DFT results

Q: What does r2SCAN+rVV10 give for the reaction Hf(NMe2)4 → HfC8H24N4(H)* (in which the surface's O-H bond parts, with what it took from the surface in brackets; Hf(NMe2)4 = tetrakis(dimethylamido)hafnium) at a full inhibitor layer of 1-octanethiol (bound by OctSH + OH* → C8H17S* + H2O; 4.2 per nm²), less one molecule per cell, on amorphous HfO2 with 6.7 OH per nm² (1.19 nm² cell) (remark: not checked against measurements; from a constrained structure, not a true saddle; one patch of a glass that a learned potential made; the top may be a constrained point on the way into the layer)?
A: The saddle-point energy relative to the isolated reactants is -0.31 eV and the activation barrier relative to the adsorbed state is 0.42 eV.

Task: estimate the transition-state theory on r2SCAN+rVV10 result for triethylaluminium adsorbed on a full inhibitor layer of butanethiol (bound by BuSH → C4H9S* + ½ H2; 6.1 per nm²), less one molecule per cell, on bare W(110) (1.48 nm² cell, gas at 10 Pa) (remark: not checked against measurements; the reference layer relaxed to a lower form; with estimated vibrations).
Answer: lg θ_eq for molecular adsorption at 250 °C, with no reactions considered -8.5

Task: estimate the HSE06-D3(BJ)//r2SCAN+rVV10 result for bis(cyclopentadienyl)nickel adsorbed on a full inhibitor layer of (dimethylamino)trimethylsilane (bound by SiMe3(NMe2) + H* → SiC3H9* + C2H7N; 2.8 per nm²), less one molecule per cell, on amorphous SiO2 with 4.1 OH per nm² (1.45 nm² cell) (remark: not checked against measurements; one patch of a glass that a learned potential made; the slab has a lower form).
Answer: E_ads of the molecule (negative = bound) -0.76 eV

Task: estimate the r2SCAN+rVV10 result for the reaction imidazole → N2C3H3* + H* (by N-H scission) on bare Ru(0001) (1.01 nm² cell).
Answer: transition-state Bader charge of the reacting H atom 0.13 e

Task: estimate the transition-state theory on r2SCAN+rVV10 result for the reaction C4H4N* + H2 → pyrrole + H* at a full inhibitor layer of pyrrole (bound by pyrrole → C4H4N* + ½ H2; 3.9 per nm²) on bare TiN(100) (1.78 nm² cell, gas at 10 Pa) (remark: this method missed its lab check on layers' densities and losses; a lower path may exist; includes a rearrangement of the surface).
Answer: lg(r_net / s⁻¹) per site, competing pathways excluded, T = 150 °C -7.4, lg(r_net / s⁻¹) per site, competing pathways excluded, T = 250 °C -5.5, lg(r_net / s⁻¹) per site, competing pathways excluded, T = 350 °C -4.2 and lg(r_net / s⁻¹) per site, competing pathways excluded, T = 450 °C -3.3